crystal	symmetry	case	functional	remark	shortest bond length from Se to its first coordination sphere [angstrom]	maximum first-shell Se–neighbour separation r_max [angstrom]
AuAsSe	P21/m, #11	at a pressure of 4.5 GPa	r2SCAN meta-GGA	doubtful	2.651	2.947